Computed values

According to r2SCAN+D3(BJ), Ga₂Te₂S₃ in #12 has a shear modulus (Hill average) of 14.26 GPa and a Young's modulus (Hill average) of 35.41 GPa.

According to HSE06 hybrid DFT, IrNiGe2Si2 in R-3m has a density of states within about 0.4 eV of the Fermi level of 0.226 states/eV per atom.

According to HSE06 hybrid DFT, SnGa₂Te(110) in #122 (13.1 Å thin film) has an ionization potential of 4.7 eV.

At the HLE16 level, the (0001) surface of BiF3 in P-3c1 (3.6 Å film) shows a computed band gap of 4.7 eV.